{"compound": "an isolated pair of neutral H and As atoms", "system": "lowest electronic state found, relative to the separate atoms", "method": "scalar-relativistic LDA", "remark": "not checked against measurements", "E_int at R = 0.6 Å [eV]": 45.11, "E_int at R = 0.7 Å [eV]": 26.24, "E_int at R = 0.8 Å [eV]": 14.55, "E_int at R = 0.9 Å [eV]": 7.240, "E_int at R = 1 Å [eV]": 2.691, "E_int at R = 1.1 Å [eV]": -0.103}
{"compound": "pair of neutral Ni and Pb atoms in vacuum", "system": "ΔE = E_pair − ΣE_atom, lowest electronic state identified", "method": "scalar-relativistic PBE0", "remark": "not checked against measurements", "E_int at R = 0.35 Å [eV]": 8084.1, "E_int at R = 0.4 Å [eV]": 5533.7, "E_int at R = 0.45 Å [eV]": 3915.4, "E_int at R = 0.5 Å [eV]": 2821.7, "E_int at R = 0.6 Å [eV]": 1493.3, "E_int at R = 0.7 Å [eV]": 831.2}
{"compound": "pair of neutral Pd and Cd atoms in vacuum", "system": "ΔE = E_pair − ΣE_atom, lowest electronic state identified", "method": "scalar-relativistic PBE0", "remark": "not checked against measurements", "E_int at R = 0.35 Å [eV]": 8600.3, "E_int at R = 0.4 Å [eV]": 5909.7, "E_int at R = 0.45 Å [eV]": 4247.8, "E_int at R = 0.5 Å [eV]": 3152.2, "E_int at R = 0.6 Å [eV]": 1799.1, "E_int at R = 0.7 Å [eV]": 1025.7}
{"compound": "pair of neutral Cd and Bi atoms in vacuum", "system": "ΔE = E_pair − ΣE_atom, lowest electronic state identified", "method": "scalar-relativistic ωB97M-V", "remark": "not checked against measurements; lacks spin-orbit coupling, which matters here", "E_int at R = 2 Å [eV]": 5.091, "E_int at R = 2.2 Å [eV]": 2.073, "E_int at R = 2.4 Å [eV]": 0.808, "E_int at R = 2.6 Å [eV]": 0.209, "E_int at R = 2.8 Å [eV]": -0.083}
{"compound": "pair of neutral Se and Tl atoms in vacuum", "system": "ΔE = E_pair − ΣE_atom, lowest electronic state identified", "method": "scalar-relativistic r²SCAN", "remark": "not checked against measurements", "E_int at R = 0.35 Å [eV]": 9449.4, "E_int at R = 0.4 Å [eV]": 6525.6, "E_int at R = 0.45 Å [eV]": 4609.4, "E_int at R = 0.5 Å [eV]": 3283.1, "E_int at R = 0.6 Å [eV]": 1751.4, "E_int at R = 0.7 Å [eV]": 1012.1}
{"compound": "an isolated pair of neutral Te atoms", "system": "lowest electronic state found, relative to the separate atoms", "method": "scalar-relativistic MP2", "remark": "not checked against measurements", "E_int at R = 1.5 Å [eV]": 41.35, "E_int at R = 1.6 Å [eV]": 27.27, "E_int at R = 1.8 Å [eV]": 10.37, "E_int at R = 2 Å [eV]": 2.192, "E_int at R = 2.2 Å [eV]": -1.440, "E_int at R = 2.4 Å [eV]": -2.747}
{"compound": "an isolated pair of neutral Mo and Ba atoms", "system": "lowest electronic state found, relative to the separate atoms", "method": "scalar-relativistic MP2", "remark": "not checked against measurements", "E_int at R = 1.4 Å [eV]": 50.20, "E_int at R = 1.5 Å [eV]": 31.98, "E_int at R = 1.6 Å [eV]": 19.86, "E_int at R = 1.8 Å [eV]": 6.814, "E_int at R = 2.6 Å [eV]": 0.627}
{"compound": "pair of neutral Sc and Rb atoms in vacuum", "system": "ΔE = E_pair − ΣE_atom, lowest electronic state identified", "method": "scalar-relativistic Hartree-Fock", "remark": "not checked against measurements", "E_int at R = 0.6 Å [eV]": 798.3, "E_int at R = 0.7 Å [eV]": 502.6, "E_int at R = 0.8 Å [eV]": 326.9, "E_int at R = 0.9 Å [eV]": 214.4, "E_int at R = 1 Å [eV]": 143.5, "E_int at R = 1.1 Å [eV]": 98.62}
{"compound": "an isolated pair of neutral Co and Pt atoms", "system": "lowest electronic state found, relative to the separate atoms", "method": "scalar-relativistic PBE0", "remark": "not checked against measurements", "E_int at R = 0.8 Å [eV]": 419.4, "E_int at R = 0.9 Å [eV]": 246.0}
{"compound": "pair of neutral B and Ba atoms in vacuum", "system": "ΔE = E_pair − ΣE_atom, lowest electronic state identified", "method": "scalar-relativistic CCSD(T)", "remark": "not checked against measurements", "E_int at R = 1 Å [eV]": 64.80, "E_int at R = 1.1 Å [eV]": 43.00, "E_int at R = 1.2 Å [eV]": 28.33, "E_int at R = 1.3 Å [eV]": 18.63, "E_int at R = 1.4 Å [eV]": 12.33, "E_int at R = 1.5 Å [eV]": 8.194}
{"compound": "pair of neutral Mg and V atoms in vacuum", "system": "ΔE = E_pair − ΣE_atom, lowest electronic state identified", "method": "scalar-relativistic MP2", "remark": "not checked against measurements", "E_int at R = 0.45 Å [eV]": 820.3, "E_int at R = 0.5 Å [eV]": 599.0, "E_int at R = 0.6 Å [eV]": 345.6, "E_int at R = 0.7 Å [eV]": 219.3, "E_int at R = 0.9 Å [eV]": 99.77, "E_int at R = 1 Å [eV]": 64.91}
{"compound": "pair of neutral Ar and Ca atoms in vacuum", "system": "ΔE = E_pair − ΣE_atom, lowest electronic state identified", "method": "scalar-relativistic Hartree-Fock", "remark": "not checked against measurements", "E_int at R = 1.8 Å [eV]": 7.693, "E_int at R = 2 Å [eV]": 4.017, "E_int at R = 2.2 Å [eV]": 2.198, "E_int at R = 2.4 Å [eV]": 1.308, "E_int at R = 2.6 Å [eV]": 0.858, "E_int at R = 2.8 Å [eV]": 0.610}
{"compound": "pair of neutral Cu and Lu atoms in vacuum", "system": "ΔE = E_pair − ΣE_atom, lowest electronic state identified", "method": "scalar-relativistic r²SCAN", "remark": "not checked against measurements", "E_int at R = 1.4 Å [eV]": 19.12, "E_int at R = 1.5 Å [eV]": 11.57, "E_int at R = 1.6 Å [eV]": 6.788, "E_int at R = 1.8 Å [eV]": 1.715, "E_int at R = 2 Å [eV]": -0.713, "E_int at R = 2.2 Å [eV]": -1.858}
{"compound": "pair of neutral Be and Ag atoms in vacuum", "system": "ΔE = E_pair − ΣE_atom, lowest electronic state identified", "method": "scalar-relativistic ωB97M-V", "remark": "not checked against measurements", "E_int at R = 0.4 Å [eV]": 757.9, "E_int at R = 0.45 Å [eV]": 549.4, "E_int at R = 0.5 Å [eV]": 409.6, "E_int at R = 0.6 Å [eV]": 241.7, "E_int at R = 0.7 Å [eV]": 147.7, "E_int at R = 0.8 Å [eV]": 89.49}
{"compound": "pair of neutral Cl and Co atoms in vacuum", "system": "ΔE = E_pair − ΣE_atom, lowest electronic state identified", "method": "scalar-relativistic r²SCAN", "remark": "not checked against measurements", "E_int at R = 0.2 Å [eV]": 8740.6, "E_int at R = 0.25 Å [eV]": 5468.6, "E_int at R = 0.3 Å [eV]": 3571.2, "E_int at R = 0.35 Å [eV]": 2399.6, "E_int at R = 0.4 Å [eV]": 1661.3, "E_int at R = 0.45 Å [eV]": 1190.2}
{"compound": "an isolated pair of neutral Zr and Hg atoms", "system": "lowest electronic state found, relative to the separate atoms", "method": "scalar-relativistic LDA", "remark": "not checked against measurements", "E_int at R = 1.4 Å [eV]": 47.72, "E_int at R = 1.5 Å [eV]": 31.84, "E_int at R = 1.6 Å [eV]": 21.20, "E_int at R = 1.8 Å [eV]": 9.096, "E_int at R = 2 Å [eV]": 3.412, "E_int at R = 2.2 Å [eV]": 0.767}
{"compound": "an isolated pair of neutral Sc and Cu atoms", "system": "lowest electronic state found, relative to the separate atoms", "method": "scalar-relativistic MP2", "remark": "not checked against measurements; less sure, as one determinant describes the pair poorly", "E_int at R = 0.25 Å [eV]": 6846.8, "E_int at R = 1 Å [eV]": 72.13, "E_int at R = 1.1 Å [eV]": 44.83, "E_int at R = 1.2 Å [eV]": 27.50, "E_int at R = 1.3 Å [eV]": 16.76, "E_int at R = 1.4 Å [eV]": 10.34}
{"compound": "pair of neutral Y and Pd atoms in vacuum", "system": "ΔE = E_pair − ΣE_atom, lowest electronic state identified", "method": "scalar-relativistic PBE0", "remark": "not checked against measurements", "E_int at R = 1.3 Å [eV]": 43.85, "E_int at R = 1.4 Å [eV]": 26.31, "E_int at R = 1.5 Å [eV]": 15.11, "E_int at R = 1.6 Å [eV]": 8.009, "E_int at R = 1.8 Å [eV]": 0.760, "E_int at R = 2 Å [eV]": -1.956}
{"compound": "pair of neutral Ge and Sn atoms in vacuum", "system": "ΔE = E_pair − ΣE_atom, lowest electronic state identified", "method": "scalar-relativistic PBE0", "remark": "not checked against measurements", "E_int at R = 0.3 Å [eV]": 9706.4, "E_int at R = 0.35 Å [eV]": 6530.9, "E_int at R = 0.4 Å [eV]": 4610.1, "E_int at R = 0.45 Å [eV]": 3267.9, "E_int at R = 0.5 Å [eV]": 2329.7, "E_int at R = 0.6 Å [eV]": 1281.9}
{"compound": "pair of neutral He and Ni atoms in vacuum", "system": "ΔE = E_pair − ΣE_atom, lowest electronic state identified", "method": "scalar-relativistic CCSD(T)", "remark": "not checked against measurements; less sure, as one determinant describes the pair poorly", "E_int at R = 1.2 Å [eV]": 2.670, "E_int at R = 1.3 Å [eV]": 1.700, "E_int at R = 1.8 Å [eV]": 0.483, "E_int at R = 2 Å [eV]": 0.397, "E_int at R = 2.2 Å [eV]": 0.367}
{"compound": "pair of neutral Al and W atoms in vacuum", "system": "ΔE = E_pair − ΣE_atom, lowest electronic state identified", "method": "scalar-relativistic CCSD(T)", "remark": "not checked against measurements", "E_int at R = 0.25 Å [eV]": 9075.9, "E_int at R = 0.3 Å [eV]": 5762.7, "E_int at R = 0.6 Å [eV]": 757.9, "E_int at R = 0.7 Å [eV]": 445.2, "E_int at R = 0.8 Å [eV]": 278.6}
{"compound": "pair of neutral Xe and Hf atoms in vacuum", "system": "ΔE = E_pair − ΣE_atom, lowest electronic state identified", "method": "scalar-relativistic Hartree-Fock", "remark": "not checked against measurements; lacks spin-orbit coupling, which matters here", "E_int at R = 2 Å [eV]": 10.17, "E_int at R = 2.2 Å [eV]": 5.557, "E_int at R = 2.4 Å [eV]": 3.143, "E_int at R = 2.6 Å [eV]": 1.887, "E_int at R = 2.8 Å [eV]": 1.215, "E_int at R = 3 Å [eV]": 0.829}
{"compound": "pair of neutral Nb and Xe atoms in vacuum", "system": "ΔE = E_pair − ΣE_atom, lowest electronic state identified", "method": "scalar-relativistic r²SCAN", "remark": "not checked against measurements", "E_int at R = 0.35 Å [eV]": 8520.9, "E_int at R = 0.4 Å [eV]": 5857.7, "E_int at R = 0.45 Å [eV]": 4215.1, "E_int at R = 0.5 Å [eV]": 3138.9, "E_int at R = 0.6 Å [eV]": 1810.7, "E_int at R = 0.7 Å [eV]": 1055.9}
{"compound": "an isolated pair of neutral O and I atoms", "system": "lowest electronic state found, relative to the separate atoms", "method": "scalar-relativistic Hartree-Fock", "remark": "not checked against measurements", "E_int at R = 1.8 Å [eV]": 0.165}